Simulation summary

1. CeIr4Os3O12 (P-1): r²SCAN+U (remark: the magnetic order is undecided) largest atomic moment 1.40 μB, magnetisation 0.21 T
2. SrFe2O4 (C2/m): DFT-r2SCAN largest atomic moment 3.46 μB, magnetisation 0.00 T, lead of parallel spins over the best other order -450 meV per magnetic atom
3. BaCaO6Tc2 (R32): DFT-HSE06 largest atomic moment 1.60 μB, magnetisation 0.00 T, lead of parallel spins over the best other order -292 meV per magnetic atom
4. EuYClF4 (P4/nmm): DFT-r2SCAN (remark: the magnetic order is undecided) largest atomic moment 6.77 μB, magnetisation 0.67 T, lead of parallel spins over the best other order 0.0 meV per magnetic atom